First-principles data

r2SCAN gives the PdCs₂I₆(1 0 0) surface (I4/mmm, tetragonal) (13.8 Å thick film) an electron affinity of 5.44 eV.
PBEsol predicts that the (11-20) surface of delta-WN (P-6m2) (7.1 Å film) has a work function of 4.61 eV. As measured, WN (phase not stated) has a work function of 5 eV.
PBE predicts that a film, in (100) orientation, of MoNb (thickness ≈ 8 Å) has a lattice constant a of 4.527 Å, a lattice constant b of 4.603 Å, a mean distance to the nearest neighbour of 2.685 Å and a height between the outermost atoms of 6.333 Å.
LDA predicts that ZnAgPt₂ (P4/mmm, tetragonal) has a density of states within about 0.2 eV of the Fermi level of 0.346 states/eV per atom and a mean Fermi velocity of 8.998 10⁵ m/s.
r2SCAN gives Al₂Ga₃Sb₅ (R3m, rhombohedral) (remark: doubtful: it includes the strain energy of another functional's geometry) a formation energy of -0.24 eV per atom.
rev-vdW-DF2 gives HfSeTe (P-6m2) (under -0.5% of biaxial strain in the (0001) plane) a density of states within about 0.4 eV of the Fermi level of 0.454 states/eV per atom.
PBEsol gives the (11-20) surface of InAlSe3 (R3c) (10.0 Å film) a mean distance to the nearest neighbour of 2.486 Å, a distance between the film's outermost nuclei of 9.822 Å and a shortest distance between two atoms of 2.400 Å.
PBE+D3(BJ) gives an atomically thin sheet of brucite MgH₂O₂ (number of layers: 2) a height between the outermost atoms of 8.647 Å and a mean spacing of the layers of 4.621 Å.
PBE+D3 gives the (100) surface of SnSiO4 (C2) (5.0 Å film) (remark: doubtful: it includes the strain energy of another functional's geometry) a surface energy of 1.26 J/m².
MACE-MPA-0 (machine-learned potential) predicts that an atomically thin sheet of PbBr₂ (lead dibromide) (P-3m1, trigonal) (1L nanosheet) (remark: doubtful: it includes the strain energy of another functional's geometry) has a formation energy of -1.10 eV per atom.
SevenNet-l3i5 (machine-learned potential) predicts that ilmenite-type magnesium metastannate (R-3, rhombohedral) has a volume of 11.7 Å³ per atom.
PBEsol gives a neutral As vacancy (next to 4 Al) in Ga2Al2As3Sb (R3m) (32-atom cell) (remark: doubtful) a net spin moment of the cell of 0.086 μB and a largest spin moment on one atom of 0.005 μB.